DFT-LDA run on Hf4Co7Ge6 [Im-3m], La substitutional on Hf, 1 in 8 finished: electronic density of states near the Fermi level (within about 0.4 eV) = 0.525 states/eV per atom
r2SCAN meta-GGA run on Heusler FeCo2Ge, As substitutional on Co, 1 in 16 finished: electronic density of states near the Fermi level (within about 0.4 eV) = 0.419 states/eV per atom, spin polarization ratio near the Fermi energy = -29.55 %, net magnetic moment of the simulation cell (spin only) = 47.16 μ_B, largest atomic spin magnetic moment = 3.158 μ_B
DFT-LDA run on ScHf5N5 [P-1], Se substitutional on N (site 1 of 3), 1 in 15 finished: electronic density of states near the Fermi level (within about 0.4 eV) = 0.340 states/eV per atom
v2-sregTM run on ScZrP2 [P4/mmm] finished: electronic density of states near the Fermi level (within about 0.4 eV) = 0.327 states/eV per atom
vdW-DF2 run on Zr4VC2N3 [Imm2], neutral C-on-N antisite (site 3 of 3), 30-atom cell finished: electronic density of states near the Fermi level (within about 0.4 eV) = 0.413 states/eV per atom
DFT-LDA run on ZrPtSi2 [Cmcm], Ga substitutional on Si (3-fold site), 1 in 36 finished: electronic density of states near the Fermi level (within about 0.4 eV) = 0.262 states/eV per atom
r²SCAN+D3(BJ) run on TiIrO4 [I41md] (remark: doubtful: the average over energy may be far from the value at the Fermi level itself, and can even change the other way) finished: electronic density of states near the Fermi level (within about 0.4 eV) = 0.410 states/eV per atom
HSE06 hybrid DFT run on PdCuSn [I4/mmm], neutral antisite Cu on the Sn sublattice, 30-atom cell finished: electronic density of states near the Fermi level (within about 0.4 eV) = 0.316 states/eV per atom
optB88-vdW run on SnTe2 (tin ditelluride) [P63mc], Sb substitutional on Te (site 1 of 2), 1 in 16 finished: electronic density of states near the Fermi level (within about 0.4 eV) = 0.619 states/eV per atom
DFT (PBEsol) run on Ba2CaYTe4 [P2/m], Zr substitutional on Y, 1 in 4 finished: electronic density of states near the Fermi level (within about 0.4 eV) = 0.342 states/eV per atom
DFT (PBEsol) run on Sc7CBr12 [R3] finished: electronic density of states near the Fermi level (within about 0.4 eV) = 0.405 states/eV per atom
r2SCAN meta-GGA run on VPd2Ag [P4/mmm], Pt substitutional on Pd, 1 in 16 finished: electronic density of states near the Fermi level (within about 0.4 eV) = 0.825 states/eV per atom